Ba4PtO6 (R-3c) by r²SCAN → incompressibility 86 GPa
Sc2Fe3Si5 (P4/mnc), (201) surface by r²SCAN → workfunction 4.24 eV
chromium(III) tetraphosphate (Cr2P4O13) (P21/c), (100) face by RPBE → E_ads of CO (RPBE) -0.20 eV
ordered Hf0.75Ti0.25O2 (I-42m) by G0W0 with the Bethe-Salpeter equation (from r2SCAN) (remark: estimated for the indirect exciton, with the direct one at 4.94 eV) → computed optical band gap (G0W0-BSE) 4.79 eV